| crystal | space group | system | theory | remark | result |
|---|---|---|---|---|---|
| amorphous InGaZnO_x (In/Ga/Zn molar ratio 1/3/2) | - | Zn atom (bonded to 5 O; to 4 O without the defect; 3.42 Å from the defect) at an O vacancy (charge +2; the missing O was bonded to 1 In and 2 Ga; nearest metals Ga at 2.3 Å, In at 2.3 Å, Ga at 2.8 Å, Ga at 3.2 Å and Ga at 3.2 Å) | LAK on r²SCAN geometries | such values missed their lab check; a learned potential made the glass | ⁶⁷Zn NMR quadrupolar coupling parameter C_Q 18.0 MHz |
| amorphous InGaZnO_x (In/Ga/Zn molar ratio 3/2/1) | - | In atom (bonded to 6 O; to 5 O without the defect; 3.53 Å from the defect) at interstitial H (charge -1; as a hydroxyl; nearest metals Zn at 2.3 Å, Ga at 2.5 Å, In at 2.7 Å, In at 2.7 Å and In at 2.7 Å) | HSE06 on r²SCAN geometries | such values missed their lab check, which had only other elements; a learned potential made the glass; it may ionize in a larger cell; metals trap two of the electrons, and in HSE06 such forms are almost never as stable as charge +1; includes a lasting rearrangement of the glass | ¹¹⁵In NQCC (C_Q) 177 MHz |
| hydroxylated α-cristobalite SiO2(101) (single silanols, 4.9 OH/nm²) | - | O atom (in Cl3H2HfO3Sn; bonded to H and Sn; accepting an H bond from O) of the adsorbed product of the step Sn-O-H* + HfCl4 → Sn-O-HfCl3* + HCl (earlier: SnCl4 binds at O-H and loses Cl as HCl, then H2O replaces the grafted group's Cl with OH, releasing HCl (three times)), adsorption density 0.61 nm⁻² | PBEsol ΔSCF on r²SCAN+rVV10 geometries | not checked against measurements; the product may have lower forms | XPS chemical shift of O 1s vs. O bonded to 2 H in H2O(g) -1.28 eV |
| elementary step NiCl2* + H* ⟶ NiCl* + HCl* on Ni-terminated δ-phase Ni2Si(100) (axes b < a < c) | - | - | optB88-vdW//rev-vdW-DF2 | this method puts whole depositions too far uphill | ΔE_r (each adsorbed species calculated separately) 0.91 eV |
| hexagonal AuGaHf | No. 187 | at the r2SCAN equilibrium geometry | HSE06 | - | Sharvin conductance per unit area through the (0001) plane 0.168 ×10¹⁵ S/m²; Sharvin conductance per unit area through the (10-10) plane 0.172 ×10¹⁵ S/m²; Sharvin conductance per unit area through the (11-20) plane 0.175 ×10¹⁵ S/m²; Sharvin conductance per unit area through the (10-11) plane 0.177 ×10¹⁵ S/m² |
| the gas-phase reaction Cu(hfac)(cod) → Cu(cod) + hfac | - | cod: 1,5-cyclooctadiene, hfac: hexafluoroacetylacetonate | r²SCAN+rVV10//PBE0-D3(BJ) | not checked against measurements | ΔH_298K of reaction 512.9 kJ/mol |
| gaseous ZrS⁻ | - | doublet, anion of: zirconium monosulfide | ωB97X-D3(BJ) | - | Hirshfeld charge on Zr -0.38 e; Hirshfeld charge on S -0.62 e; Hirshfeld spin population ρ_spin(Zr) 1.02; Hirshfeld spin population ρ_spin(S) -0.02 |
| MeSH adsorbed on β-Si3N4(0001) with 6.0 NH2 and 6.0 NH per nm² | - | molecular adsorption, coverage 0.67 nm⁻² | RPBE-D3//r²SCAN+rVV10 | not checked against measurements | energy of adsorption, negative when adsorption is favorable -0.36 eV |
| amorphous Al2O3 substrate (OH density 7.2/nm²) after the Ru(tmm)(CO)3 precursor chemisorbs on O-H* without ligand loss to give O-Ru(CO)3(tmm·H)* | - | H2 adsorbed, 1.11 nm² periodic slab, gas held at 10 Pa | transition-state theory on rev-vdW-DF2//r²SCAN+rVV10 | not checked against measurements; one patch of a glass that a learned potential made; the precursor's own reaction is doubtful; the slab has a lower form | log10 of the fractional coverage of physisorbed or chemisorbed intact molecules in equilibrium with the gas at 250 °C, not counting reactions -7.6 |
| O at the Σ3(112)[1-10] symmetric tilt GB in fcc Cu | - | interstitial solute, N/A = 1.6 nm⁻² | r²SCAN + Landauer transport | this method missed its lab check on pure metals' clean boundaries; may not be converged | solute-induced increase in specific grain boundary resistance 0.245 fΩ m²; RA 0.350 fΩ m²; ⟨R⟩, average electron reflection probability 28.3 %; Landauer conductance per unit area 0.8082 ×10¹⁵ S/m² |
| carbon-doped oxide (SiCOH) with one CH3 per Si (amorphous Si22C22O33H66 model) | - | reaction Si-O + H2 → Si-H + H-O of one molecule with one Si-O bond, single typical site: bond length 1.63 Å, Si under attack with 3 O and 1 C neighbors, departing O with 2 Si neighbors and a bond angle of 133° | rev-vdW-DF2 on r²SCAN+rVV10 geometries | not checked against measurements; the glass is a bond-switching model | initial-state energy (molecule next to the bond) referenced to the free gas and the bare glass 0.13 eV |
| amorphous In-Ga-Zn oxide (In:Ga:Zn = 4:1:1) | - | O atom (bonded to 3 In and 1 Zn; 3.38 Å from the defect) at an O vacancy holding two H (charge 0; as two H on metals; the missing O was bonded to 4 In; nearest metals In at 2.2 Å, In at 2.2 Å, In at 2.2 Å, In at 2.3 Å and In at 3.7 Å) | LAK on r²SCAN geometries | such values missed their lab check; a learned potential made the glass; includes a lasting rearrangement of the glass | oxygen-17 quadrupolar coupling C_Q 2.43 MHz |
| polar orthorhombic (Pca21) ZrO2 with Ce on 6.25% of the cation sites | - | (001) film at -3% biaxial strain, one quasi-random Zr30Ce2O64 cell, uniform polarization reversal with the polar and spacer layers swapping roles | r²SCAN+rVV10 | - | mean displacement of the anion sublattice relative to the cation sublattice 0.604 Å; Z* of an anion averaged over its travel -2.07 e |
| O2 adsorbed on Ru(0001) precovered with 0.6 cymene per nm² | - | 1.59 nm² cell, cymene: p-cymene | optB88-vdW//rev-vdW-DF2 | the same calculation in rev-vdW-DF2 missed its lab check on clean surfaces; an adsorbed state may be short-lived | E_ad (negative = bound) -2.26 eV |
| cubic Nb | No. 229 | Si impurity | r2SCAN | this method missed its lab check | equilibrium activation energy for diffusion by the interstitial mechanism, relative to its most stable site 2.78 eV |
| amorphous HfO2 with 6.7 OH per nm² | - | reaction O-H* + Hf(NMe2)4 → O-Hf(NMe2)3* + HNMe2 (Hf(NMe2)4 = tetrakis(dimethylamido)hafnium) at a full inhibitor layer of hexamethyldisilazane (bound by SiMe3(NHSiMe3) + H* → SiC3H9* + SiC3H11N; 2.5 per nm²), less one molecule per cell,, 1.19 nm² cell | HSE06-D3(BJ)//r²SCAN+rVV10 | not checked against measurements; one patch of a glass that a learned potential made | ΔE_rxn (separated reactants → adsorbed products) -1.59 eV |
| amorphous InGaZnO4 | - | O atom (bonded to 1 In, 1 Ga and 1 Zn; 2.63 Å from the defect) at interstitial H (charge -1; as a hydroxyl; nearest metals In at 2.6 Å, Zn at 2.6 Å, Ga at 2.7 Å, In at 2.7 Å and In at 2.7 Å) | LAK on r²SCAN geometries | such values missed their lab check; a learned potential made the glass; metals trap two of the electrons, and in HSE06 such forms are almost never as stable as charge +1; the sign means little, as η is near 1 | oxygen-17 quadrupolar coupling C_Q -3.19 MHz |
| aqueous complexation reaction [Ni(H2O)6]2+ + C3H3NS = [Ni(C3H3NS)(H2O)5]2+ + H2O | - | ligand, in any protonation state: thiazole | PBE0-D3(BJ)/SMD//B3LYP-D4 with no outer waters | the same calculation in ωB97M-V/SMD missed its lab check; the method's mean absolute error on like measurements is 8.8 log units | lg K for complex formation at 25 °C 3.0 |
| wurtzite Al0.75Sc0.25N with 8.33% of the anions replaced by As | - | fully relaxed, single Al36Sc12N44As4 SQS | PBEsol | - | static k value perpendicular to the c-axis at fixed strain 11.25; static dielectric constant along c at fixed strain 16.35 |
| Al(Me-amd)(CH3)* → Al(CH3)* + Me-amd* on Al/Rh-terminated RhAl(110) | - | Me-amd: N,N'-dimethylacetamidinate | harmonic transition-state theory on optB88-vdW//rev-vdW-DF2 | the same calculation in rev-vdW-DF2 missed its lab check on barriers | log₁₀ of the forward rate constant k_f (s⁻¹) at 200 °C 7.5; log₁₀ of the forward rate constant k_f (s⁻¹) at 300 °C 8.2; log₁₀ of the forward rate constant k_f (s⁻¹) at 400 °C 8.6; log10(k_rev/s⁻¹) at 300 °C, per site at unit coverages 10.1 |
| gas-phase reaction NiCp(allyl) → Ni(allyl) + Cp | - | - | PBE0-D3(BJ) | not checked against measurements | bond dissociation energy at 298 K (as an enthalpy) 366.5 kJ/mol; ΔS(298 K, 1 bar) for the reaction 206 J/(mol K) |
| Si3N4 film on the Si(001) substrate | - | N atom (bonded to 4 Si at 1.83 to 1.95 Å; 5.4 Å from the defect's centre; 0.6 Å into the amorphous Si3N4 from the interface) at a Si vacancy with added 2 H (charge +1; spin moment 1 μB; 3.8 Å into the Si from the interface) in a stack | PBEsol ΔSCF on HSE06 geometries | atoms' shifts narrowly missed their lab check; one small model of the interface | initial-state N 1s CLS vs. the mean line of the defect-free a-Si3N4 interior 1.99 eV; final-state contribution to the N 1s core-level shift relative to the mean line inside defect-free amorphous Si3N4 -0.60 eV |
| O-covered Mo(110) (0.50 ML, threefold sites, 2×1) | - | surface Mo atom (bonded to O and 10 Mo, and to F and N of the adsorbate; 1.1 Å below the adsorbate-free surface's top heavy atom) beside reacted NF3 (split into N (on Mo) and 3 × F (on Mo)), adsorption density 0.89 nm⁻² | r²SCAN+rVV10 | other products may be lower | Mo–O bond length 2.05 Å; min. Mo-Mo bond distance 2.52 Å; length of the longest molybdenum–molybdenum bond 3.29 Å; Mo–F(ads) bond length 2.08 Å; Mo–N(ads) bond length 2.44 Å |
| monoclinic Al7BN8 | No. 8 | H_N, ordered alloy, lattice site 2a, coordination shell B ×1, Al ×3 at avg. 1.83 Å | r²SCAN with HSE06 band edges | - | zero-phonon transition energy for electron capture by the q = +1 defect 2.60 eV; lattice relaxation energy for electron capture by the +1 charge state 1.08 eV; mean energy of the phonons coupled to electron capture by a center of charge +1 129 meV; lower limit of the Huang-Rhys parameter for electron capture at q = +1 8.3; classical electron capture barrier for charge state +1 0.54 eV; free-to-bound emission linewidth at 300 K (electron capture in charge state +1) 0.89 eV |